DFT results

Compound, Space group, System, Theory, Remark, Surface energy σ [J m⁻²], experiment
(11-20)-oriented Ga2NAs surface, "R3m, rhombohedral", 5.4-Å-thick slab, GGA-PBEsol, -, 0.5, -
AuAg2 intermetallic, "P-3m1, trigonal", "(0001)-oriented surface, 14.5-Å-thick slab", revPBE, -, 0.8, -
Ba2N (barium nitride), "R-3m, rhombohedral", "(10-11)-oriented surface, 6.7-Å-thick slab", GGA-PBEsol, -, 0.3, -
(010)-oriented Ti3WCN surface, "Imm2, orthorhombic", 8.6-Å-thick slab, GGA-PBE, -, 2.0, -
(100)-oriented In3GaTe2Se2 surface, "C2, monoclinic", 8.1-Å-thick slab, GGA-PBEsol, "doubtful: the cells may differ in a second way, such as a distortion that only some of them made, so their differences needn't come from the stated change", 0.2, -
Nb4CoSi (niobium cobalt silicide), "P4/mcc, tetragonal", "(101)-oriented surface, 3.9-Å-thick slab", PET-OMAD-S (machine-learned potential), -, 2.4, -
ZrTi2N3 (zirconium titanium nitride), "Immm, orthorhombic", "(001)-oriented surface, 9.3-Å-thick slab", PET-MAD-S 1.6 (machine-learned potential), -, 3.1, -
PdNiIn3 intermetallic, "P3m1, trigonal", "(11-20)-oriented surface, 6.7-Å-thick slab", revPBE, doubtful: it includes the strain energy of another functional's geometry, 0.8, -
YAgPb intermetallic, "P-62m, hexagonal", "(10-10)-oriented surface, 6.5-Å-thick slab", GGA-PBE, -, 1.1, -
(100)-oriented Ti2SeS surface, "Imm2, orthorhombic", 10.0-Å-thick slab, PET-OMAD-S (machine-learned potential), -, 1.5, -
Pt3Cu intermetallic, "Pmmm, orthorhombic", "(110)-oriented surface, 4.5-Å-thick slab", MACE-MPA-0 (machine-learned potential), -, 1.5, -
(100)-oriented ZrTiGe2Si2 surface, "C2, monoclinic", 4.4-Å-thick slab, GGA-PBEsol, -, 1.5, -
Re2C (rhenium carbide), "P6_3/mmc, hexagonal", "(10-10)-oriented surface, 5.0-Å-thick slab", PBEsol+SOC, doubtful: it includes the strain energy of another functional's geometry, 3.4, -
(010)-oriented MgGeAs2 surface, "Pna2_1, orthorhombic", 4.2-Å-thick slab, PBE+D3(BJ), doubtful: it includes the strain energy of another functional's geometry, 0.7, -
La2Si3N4O3, P-421m, "(100) surface, 7.8 Å film", WC, doubtful: it includes the strain energy of another functional's geometry, 2.2, -
WMo2Si6 (tungsten molybdenum silicide), "C222, orthorhombic", "(001)-oriented surface, 19.7-Å-thick slab", r2SCAN meta-GGA, -, 2.0, -
NbC (niobium carbide), "P6_3/mmc, hexagonal", "(11-20)-oriented surface, 4.7-Å-thick slab", GGA-PBEsol, -, 3.4, NbC (Fm-3m): mean surface energy = 2.35 J/m²
CaMnBi2 intermetallic, "P4/nmm, tetragonal", "(100)-oriented surface, 4.5-Å-thick slab", GGA-PBEsol, not the ground state, 0.6, -
(100)-oriented Mn2AlB2 MAB phase surface, "Cmmm, orthorhombic", 10.1-Å-thick slab, SevenNet-l3i5 (machine-learned potential), -, 2.7, -
WMoSi4 (tungsten molybdenum silicide), "C2/m, monoclinic", "(100)-oriented surface, 12.2-Å-thick slab", PET-OMAD-S (machine-learned potential), -, 2.5, -
TiW intermetallic, "P2_1/m, monoclinic", "(001)-oriented surface, 15.4-Å-thick slab", GGA-PBEsol, -, 2.5, -
(110)-oriented zincblende InSb surface, -, 11.6-Å-thick slab, revTPSS, doubtful: it includes the strain energy of another functional's geometry, 0.4, -
In2O3, C2/m, "(001) surface, 6.6 Å film", vdW-DF2, doubtful: it includes the strain energy of another functional's geometry, 0.7, -
NbW intermetallic, "Cmmm, orthorhombic", "(100)-oriented surface, 6.5-Å-thick slab", PET-OMAD-S (machine-learned potential), -, 3.4, -
(100)-oriented cristobalite-type AlPO4 surface, "I-4, tetragonal", 7.6-Å-thick slab, GGA-PBE, -, 1.1, -
HfVO4 (hafnium vanadium oxide), "Cmmm, orthorhombic", "(010)-oriented surface, 6.7-Å-thick slab", GGA-PBE, doubtful, 0.4, -
HfZr, P-6m2, "(11-20) surface, 9.7 Å film", GGA-PBE, -, 1.7, -
(110)-oriented chalcopyrite CuGaSe2 surface, -, 7.9-Å-thick slab, r2SCAN meta-GGA, -, 0.4, -
NbH (niobium hydride), "I4/mmm, tetragonal", "(001)-oriented surface, 5.9-Å-thick slab", DFT-LDA, doubtful: it includes the strain energy of another functional's geometry, 2.9, -
NiCu2 intermetallic, "Fm-3m, cubic", "(110)-oriented surface, 9.4-Å-thick slab", DFT-LDA, -, 1.7, -
white tin (Sn), -, "(100)-oriented surface, 17.3-Å-thick slab", PBE+SOC, doubtful: it includes the strain energy of another functional's geometry, 0.4, "Sn (I41/amd): mean surface energy = 0.673 J/m² (at melting point, in vacuum, zero creep)"
(001)-oriented theta-Al2O3 surface, -, 10.9-Å-thick slab, rigid-ion Morse (force field), -, 2.4, Al2O3 (phase not stated): mean surface energy = 0.905 J/m² (face)